First-principles data

Formula  Symmetry  Method  Formation energy [eV atom⁻¹]
monoclinic Sr2LaHfO6  C2/m  MACE-MPA-0 (machine-learned potential)  -3.16